Relaxed structures from a DFT study of Si on Ga's site at the Ga core of the Lomer edge dislocation in GaP (F-43m)

They can include metastable forms and reference structures, such as a clean host or a free molecule. Learned potentials proposed many of the starting structures, and made any amorphous part.

The defect in the dipole's cell (Ga279P280Si, net moment 1 μB), relaxed in r2SCAN:
560
Lattice="19.1433 -19.3605 -1.9294 19.1434 19.3605 1.9258 0 0 15.4207" pbc="T T T"
Ga 19.166 -17.298 -0.002
P 17.371 -15.855 -0.002
P 21.183 -15.916 -0.002
Ga 19.662 -11.765 -0.001
Ga 23.495 -11.807 -0.003
Ga 15.911 -11.672 -0.001
Ga 12.146 -11.513 -0.001
P 25.492 -10.463 -0.003
P 21.599 -10.385 -0.002
P 10.207 -10.258 0.001
P 14.077 -10.263 0
P 17.821 -10.334 -0.001
Ga 8.297 -6.41 -0.005
Ga 12.125 -6.421 -0.002
Ga 15.871 -6.301 -0.008
Ga 19.603 -6.222 -0.001
Ga 23.462 -6.207 -0.003
Ga 27.387 -6.137 -0.002
Ga 31.318 -6.137 -0.003
P 10.218 -5.157 -0.001
P 6.464 -5.016 -0.005
P 13.946 -5.01 -0.01
P 17.662 -4.841 0
P 21.475 -4.827 -0.002
P 25.364 -4.773 -0.002
P 33.341 -4.773 -0.004
P 29.353 -4.679 -0.003
Ga 8.981 -1.18 0.008
Ga 11.398 -1.152 -0.001
Ga 5.314 -0.787 0.002
Ga 15.101 -0.787 0.005
Ga 1.462 -0.711 0
Ga 18.956 -0.712 -0.001
Ga 22.842 -0.667 -0.002
Ga 35.863 -0.667 -0.004
Ga 26.78 -0.58 -0.003
Ga 31.923 -0.58 -0.003
P 18.784 -18.644 1.925
Ga 17.591 -14.5 1.926
Ga 21.395 -14.55 1.926
P 23.406 -13.203 1.925
P 19.547 -13.129 1.927
P 15.836 -12.994 1.927
Ga 10.207 -8.965 1.926
Ga 14.071 -8.969 1.926
Ga 17.823 -8.99 1.924
Ga 21.606 -8.995 1.926
Ga 25.488 -9.03 1.925
P 8.277 -7.697 1.925
P 12.143 -7.703 1.927
P 15.942 -7.616 1.923
P 19.693 -7.59 1.926
P 23.536 -7.612 1.925
P 27.416 -7.574 1.925
Ga 10.209 -3.877 1.928
Ga 6.571 -3.711 1.927
Ga 13.841 -3.708 1.925
Ga 17.476 -3.481 1.927
Ga 21.298 -3.45 1.925
Ga 25.238 -3.371 1.925
Ga 33.468 -3.371 1.924
Ga 29.353 -3.239 1.924
P 8.451 -2.428 1.928
P 11.963 -2.422 1.91
P 4.914 -2.126 1.928
P 15.501 -2.127 1.928
P 19.291 -2.062 1.926
P 23.153 -2.032 1.926
P 35.551 -2.032 1.924
P 27.161 -1.927 1.925
P 31.544 -1.927 1.924
Ga 7.857 1.838 1.93
Ga 12.549 1.84 1.933
Ga 3.882 2.017 1.929
Ga 16.531 2.017 1.927
Ga 20.394 2.063 1.926
Ga 24.164 2.124 1.925
Ga 34.537 2.123 1.924
Ga 27.699 2.566 1.926
Ga 31.001 2.564 1.924
P 10.207 2.985 1.928
P 5.99 3.332 1.927
P 14.422 3.327 1.926
P 18.375 3.442 1.926
P 22.186 3.507 1.926
P 25.757 3.77 1.926
P 32.943 3.768 1.925
P 29.351 4.114 1.925
Ga 8.27 7.416 1.927
Ga 12.146 7.416 1.927
Ga 16.06 7.547 1.923
Ga 19.895 7.595 1.925
Ga 23.648 7.691 1.926
Ga 27.411 7.848 1.926
P 10.208 8.877 1.926
P 14.067 8.896 1.926
P 17.957 8.971 1.924
P 21.736 9.027 1.925
P 25.482 9.1 1.927
Ga 19.959 13.139 1.926
Ga 23.686 13.055 1.923
Ga 16.1 13.154 1.926
P 18.086 14.534 1.926
P 21.899 14.521 1.925
Ga 19.166 -17.298 3.853
P 17.372 -15.855 3.853
P 21.183 -15.917 3.853
Ga 19.659 -11.762 3.853
Ga 23.495 -11.807 3.853
Ga 15.91 -11.67 3.854
Ga 12.146 -11.51 3.854
P 25.492 -10.463 3.852
P 21.598 -10.384 3.853
P 10.208 -10.253 3.854
P 14.077 -10.26 3.854
P 17.818 -10.328 3.853
Ga 8.295 -6.41 3.854
Ga 12.122 -6.413 3.854
Ga 15.873 -6.304 3.854
Ga 19.601 -6.22 3.853
Ga 23.462 -6.207 3.853
Ga 27.387 -6.136 3.852
Ga 31.318 -6.137 3.852
P 10.21 -5.156 3.854
P 6.46 -5.02 3.855
P 13.953 -5.016 3.854
P 17.661 -4.839 3.853
P 21.476 -4.827 3.853
P 25.364 -4.773 3.853
P 33.34 -4.773 3.852
P 29.353 -4.678 3.852
Ga 8.995 -1.183 3.854
Ga 11.416 -1.182 3.854
Ga 5.317 -0.787 3.855
Ga 15.096 -0.785 3.853
Ga 1.462 -0.711 3.855
Ga 18.955 -0.711 3.853
Ga 22.842 -0.667 3.853
Ga 35.862 -0.667 3.851
Ga 26.78 -0.581 3.852
Ga 31.922 -0.58 3.852
P 7.423 0.516 3.854
P 12.99 0.516 3.854
P 3.516 0.67 3.855
P 16.898 0.669 3.853
P 20.776 0.716 3.853
P 24.654 0.798 3.853
P 34.049 0.797 3.852
P 28.231 1.29 3.853
P 30.468 1.288 3.851
Ga 10.207 4.457 3.854
Ga 6.152 4.717 3.855
Ga 14.261 4.716 3.854
Ga 18.163 4.809 3.854
Ga 21.968 4.862 3.854
Ga 25.658 5.09 3.853
Ga 33.043 5.088 3.852
Ga 29.351 5.358 3.853
P 8.248 5.968 3.854
P 12.167 5.968 3.854
P 16.151 6.154 3.854
P 20.009 6.231 3.854
P 23.721 6.369 3.854
P 27.419 6.569 3.854
P 31.283 6.569 3.853
Ga 10.209 10.324 3.854
Ga 14.073 10.329 3.854
Ga 17.951 10.361 3.853
Ga 21.733 10.367 3.852
Ga 25.492 10.396 3.851
P 16.023 11.747 3.854
P 23.613 11.74 3.851
P 12.145 11.785 3.854
P 19.864 11.769 3.853
Ga 18.264 15.91 3.854
Ga 22.085 15.879 3.853
P 20.269 17.298 3.853
P 18.785 -18.644 5.781
Ga 21.396 -14.55 5.78
Ga 17.591 -14.5 5.781
P 23.408 -13.204 5.781
P 19.548 -13.129 5.78
P 15.837 -12.994 5.78
Ga 10.207 -8.965 5.782
Ga 14.071 -8.969 5.781
Ga 17.823 -8.99 5.783
Ga 21.606 -8.995 5.78
Ga 25.488 -9.03 5.78
P 8.277 -7.697 5.784
P 12.143 -7.703 5.781
P 15.942 -7.616 5.784
P 19.693 -7.589 5.78
P 23.536 -7.612 5.78
P 27.416 -7.574 5.78
Ga 10.209 -3.877 5.78
Ga 6.572 -3.711 5.782
Ga 13.841 -3.708 5.783
Ga 17.476 -3.481 5.779
Ga 21.298 -3.451 5.78
Ga 25.238 -3.371 5.78
Ga 33.468 -3.371 5.779
Ga 29.353 -3.239 5.78
P 8.452 -2.427 5.78
P 11.963 -2.422 5.798
P 4.914 -2.126 5.782
P 15.501 -2.127 5.779
P 19.291 -2.062 5.78
P 23.153 -2.032 5.781
P 35.551 -2.032 5.779
P 27.161 -1.927 5.78
P 31.544 -1.927 5.78
Ga 7.857 1.838 5.779
Ga 12.549 1.841 5.774
Ga 3.883 2.017 5.782
Ga 16.531 2.017 5.779
Ga 20.393 2.062 5.781
Ga 24.164 2.124 5.78
Ga 34.537 2.123 5.779
Ga 27.699 2.566 5.781
Ga 31.001 2.563 5.779
P 10.207 2.985 5.78
P 5.99 3.332 5.782
P 14.422 3.328 5.782
P 18.374 3.442 5.782
P 22.186 3.507 5.781
P 25.757 3.77 5.78
P 32.943 3.768 5.779
P 29.351 4.114 5.78
Ga 8.27 7.416 5.781
Ga 12.146 7.416 5.781
Ga 16.061 7.547 5.785
Ga 19.897 7.596 5.781
Ga 23.65 7.694 5.781
Ga 27.413 7.851 5.78
P 10.208 8.877 5.782
P 14.067 8.896 5.783
P 17.957 8.972 5.783
P 21.738 9.029 5.781
P 25.484 9.105 5.78
Ga 19.958 13.139 5.781
Ga 23.684 13.054 5.78
Ga 16.1 13.154 5.781
P 18.084 14.534 5.781
P 21.897 14.521 5.781
Ga 19.168 -17.298 7.708
P 17.373 -15.855 7.708
P 21.186 -15.917 7.708
Ga 19.662 -11.765 7.708
Ga 23.495 -11.806 7.707
Ga 15.911 -11.672 7.708
Ga 12.146 -11.513 7.708
P 25.493 -10.463 7.707
P 21.599 -10.384 7.708
P 10.207 -10.258 7.707
P 14.078 -10.263 7.707
P 17.821 -10.334 7.707
Ga 8.297 -6.41 7.714
Ga 12.125 -6.421 7.71
Ga 15.871 -6.301 7.715
Ga 19.603 -6.222 7.707
Ga 23.462 -6.207 7.708
Ga 27.387 -6.136 7.708
Ga 31.318 -6.137 7.707
P 10.218 -5.157 7.709
P 6.465 -5.016 7.713
P 13.946 -5.01 7.718
P 17.662 -4.841 7.706
P 21.475 -4.827 7.708
P 25.364 -4.773 7.708
P 33.341 -4.773 7.707
P 29.353 -4.679 7.707
Ga 8.983 -1.181 7.701
Ga 11.399 -1.152 7.711
Ga 5.315 -0.787 7.707
Ga 15.101 -0.787 7.702
Ga 1.462 -0.711 7.71
Ga 18.956 -0.712 7.707
Ga 22.842 -0.667 7.708
Ga 35.863 -0.667 7.706
Ga 26.78 -0.581 7.708
Ga 31.923 -0.58 7.707
P 7.42 0.521 7.709
P 12.993 0.519 7.706
P 3.516 0.671 7.71
P 16.898 0.669 7.708
P 20.775 0.717 7.709
P 24.654 0.798 7.708
P 34.049 0.797 7.707
P 28.23 1.29 7.708
P 30.468 1.287 7.707
Ga 10.208 4.461 7.702
Ga 6.154 4.715 7.709
Ga 14.252 4.703 7.715
Ga 18.16 4.808 7.71
Ga 21.966 4.862 7.708
Ga 25.657 5.09 7.707
Ga 33.043 5.088 7.707
Ga 29.351 5.358 7.707
P 8.248 5.968 7.709
P 12.166 5.968 7.71
P 16.144 6.146 7.715
P 20.007 6.23 7.709
P 23.721 6.369 7.707
P 27.418 6.569 7.707
P 31.283 6.569 7.706
Ga 10.209 10.325 7.709
Ga 14.073 10.33 7.709
Ga 17.953 10.364 7.709
Ga 21.733 10.368 7.709
Ga 25.492 10.396 7.709
P 16.023 11.748 7.709
P 23.614 11.741 7.71
P 12.145 11.786 7.709
P 19.865 11.771 7.709
Ga 18.264 15.91 7.709
Ga 22.085 15.879 7.708
P 20.269 17.298 7.708
P 18.793 -18.644 9.636
Ga 21.397 -14.55 9.635
Ga 17.592 -14.5 9.636
P 23.407 -13.203 9.635
P 19.549 -13.13 9.636
P 15.837 -12.994 9.636
Ga 10.207 -8.973 9.636
Ga 14.073 -8.975 9.636
Ga 17.829 -8.997 9.635
Ga 21.608 -8.996 9.635
Ga 25.489 -9.03 9.635
P 8.274 -7.708 9.634
P 12.143 -7.712 9.635
P 15.948 -7.626 9.634
P 19.695 -7.591 9.635
P 23.537 -7.613 9.635
P 27.416 -7.574 9.635
Ga 10.197 -3.901 9.644
Ga 6.572 -3.713 9.645
Ga 17.483 -3.49 9.634
Ga 21.299 -3.452 9.636
Ga 25.238 -3.371 9.636
Ga 33.469 -3.371 9.635
Ga 29.353 -3.239 9.635
P 8.465 -2.428 9.632
P 4.921 -2.123 9.638
P 15.507 -2.131 9.629
P 19.291 -2.063 9.635
P 23.152 -2.032 9.636
P 35.554 -2.031 9.634
P 27.16 -1.927 9.635
P 31.545 -1.927 9.635
Ga 7.866 1.841 9.631
Ga 12.515 1.829 9.623
Ga 3.886 2.017 9.636
Ga 16.526 2.013 9.634
Ga 20.39 2.062 9.636
Ga 24.162 2.124 9.635
Ga 34.538 2.124 9.634
Ga 27.698 2.566 9.636
Ga 31.001 2.563 9.634
P 10.203 2.991 9.634
P 5.995 3.33 9.639
P 18.369 3.44 9.638
P 22.183 3.507 9.636
P 25.756 3.77 9.635
P 32.943 3.768 9.634
P 29.35 4.114 9.635
Ga 8.271 7.417 9.636
Ga 12.145 7.418 9.636
Ga 16.062 7.551 9.637
Ga 19.895 7.595 9.636
Ga 23.648 7.691 9.635
Ga 27.411 7.848 9.634
P 10.208 8.879 9.637
P 14.067 8.897 9.637
P 17.958 8.974 9.636
P 21.736 9.027 9.636
P 25.482 9.099 9.634
Ga 19.96 13.14 9.636
Ga 23.687 13.055 9.638
Ga 16.1 13.154 9.637
P 18.086 14.535 9.637
P 21.9 14.522 9.636
Ga 13.858 -3.717 9.657
P 11.956 -2.417 9.68
P 14.404 3.307 9.652
Ga 19.168 -17.298 11.563
P 17.373 -15.855 11.563
P 21.186 -15.917 11.562
Ga 19.663 -11.765 11.564
Ga 23.496 -11.807 11.563
Ga 15.912 -11.673 11.564
Ga 12.146 -11.514 11.564
P 25.493 -10.463 11.563
P 21.599 -10.385 11.563
P 10.207 -10.259 11.564
P 14.078 -10.265 11.564
P 17.821 -10.334 11.564
Ga 8.286 -6.429 11.565
Ga 12.123 -6.433 11.564
Ga 15.887 -6.319 11.564
Ga 19.605 -6.224 11.563
Ga 23.463 -6.208 11.563
Ga 27.388 -6.136 11.563
Ga 31.318 -6.137 11.563
P 10.207 -5.179 11.565
P 6.461 -5.026 11.565
P 13.959 -5.04 11.564
P 17.665 -4.843 11.563
P 21.477 -4.827 11.563
P 25.365 -4.773 11.563
P 33.341 -4.773 11.562
P 29.353 -4.678 11.563
Si 11.469 -1.264 11.565
Ga 9.01 -1.221 11.565
Ga 5.337 -0.789 11.565
Ga 15.113 -0.816 11.563
Ga 1.472 -0.711 11.565
Ga 18.951 -0.715 11.564
Ga 22.839 -0.668 11.564
Ga 35.867 -0.667 11.562
Ga 26.779 -0.581 11.563
Ga 31.924 -0.58 11.563
P 12.931 0.45 11.564
P 7.476 0.515 11.565
P 3.536 0.67 11.565
P 16.884 0.67 11.563
P 20.769 0.716 11.564
P 24.651 0.798 11.563
P 34.052 0.797 11.562
P 28.23 1.29 11.563
P 30.468 1.287 11.562
Ga 10.208 4.462 11.565
Ga 6.153 4.718 11.565
Ga 14.256 4.715 11.564
Ga 18.16 4.809 11.564
Ga 21.966 4.862 11.563
Ga 25.657 5.089 11.563
Ga 33.043 5.087 11.562
Ga 29.35 5.358 11.562
P 8.249 5.969 11.565
P 12.165 5.97 11.564
P 16.147 6.152 11.564
P 20.007 6.23 11.563
P 23.72 6.368 11.563
P 27.418 6.568 11.562
P 31.283 6.568 11.562
Ga 10.209 10.325 11.564
Ga 14.072 10.331 11.565
Ga 17.952 10.364 11.564
Ga 21.731 10.366 11.563
Ga 25.487 10.389 11.562
P 16.023 11.748 11.564
P 23.611 11.737 11.563
P 12.145 11.786 11.565
P 19.864 11.77 11.564
Ga 18.267 15.911 11.564
Ga 22.088 15.878 11.564
P 20.274 17.299 11.564
P 18.785 -18.644 13.491
Ga 21.397 -14.551 13.491
Ga 17.592 -14.5 13.491
P 23.408 -13.204 13.49
P 19.549 -13.13 13.491
P 15.837 -12.994 13.492
Ga 10.207 -8.973 13.493
Ga 14.073 -8.975 13.492
Ga 17.829 -8.997 13.492
Ga 21.607 -8.996 13.491
Ga 25.489 -9.03 13.49
P 8.274 -7.708 13.495
P 12.143 -7.712 13.494
P 15.948 -7.626 13.493
P 19.695 -7.591 13.492
P 23.537 -7.613 13.491
P 27.417 -7.574 13.49
Ga 10.196 -3.901 13.485
Ga 6.571 -3.713 13.485
Ga 13.859 -3.717 13.471
Ga 17.483 -3.49 13.493
Ga 21.299 -3.452 13.491
Ga 25.238 -3.371 13.491
Ga 33.469 -3.371 13.49
Ga 29.353 -3.239 13.491
P 8.464 -2.429 13.497
P 11.956 -2.417 13.45
P 4.92 -2.123 13.492
P 15.507 -2.13 13.498
P 19.291 -2.063 13.492
P 23.152 -2.032 13.491
P 35.554 -2.031 13.489
P 27.16 -1.926 13.49
P 31.545 -1.927 13.49
Ga 7.866 1.841 13.499
Ga 12.517 1.83 13.505
Ga 3.887 2.017 13.494
Ga 16.526 2.014 13.493
Ga 20.39 2.062 13.492
Ga 24.162 2.124 13.491
Ga 34.538 2.123 13.49
Ga 27.698 2.566 13.491
Ga 31.001 2.563 13.489
P 10.203 2.991 13.495
P 5.995 3.33 13.49
P 14.405 3.308 13.477
P 18.369 3.44 13.491
P 22.183 3.507 13.491
P 25.756 3.77 13.491
P 32.944 3.768 13.49
P 29.35 4.114 13.49
Ga 8.271 7.417 13.493
Ga 12.145 7.418 13.493
Ga 16.061 7.55 13.491
Ga 19.895 7.595 13.491
Ga 23.647 7.69 13.491
Ga 27.411 7.847 13.49
P 10.208 8.879 13.492
P 14.067 8.897 13.492
P 17.958 8.973 13.491
P 21.736 9.027 13.491
P 25.481 9.099 13.491
Ga 23.68 13.05 13.491
Ga 19.958 13.139 13.491
Ga 16.1 13.154 13.492
P 18.086 14.535 13.492
P 21.898 14.521 13.491
P 7.419 0.522 15.421
P 12.993 0.519 15.422
P 3.516 0.671 15.421
P 16.898 0.67 15.419
P 20.775 0.717 15.419
P 24.654 0.798 15.418
P 34.049 0.797 15.417
P 28.23 1.29 15.419
P 30.468 1.288 15.417
Ga 10.208 4.461 15.427
Ga 6.154 4.715 15.42
Ga 14.252 4.703 15.414
Ga 18.16 4.808 15.419
Ga 21.966 4.862 15.419
Ga 25.657 5.089 15.418
Ga 33.043 5.087 15.417
Ga 29.35 5.358 15.418
P 8.248 5.968 15.42
P 12.166 5.968 15.419
P 16.144 6.146 15.414
P 20.007 6.229 15.418
P 23.72 6.368 15.419
P 27.418 6.568 15.418
P 31.283 6.568 15.418
Ga 10.209 10.325 15.42
Ga 14.073 10.33 15.42
Ga 17.952 10.364 15.419
Ga 21.731 10.365 15.419
Ga 25.487 10.389 15.419
P 16.023 11.748 15.419
P 23.611 11.737 15.418
P 12.145 11.786 15.42
P 19.864 11.77 15.419
Ga 18.266 15.911 15.419
Ga 22.088 15.878 15.418
P 20.274 17.299 15.419
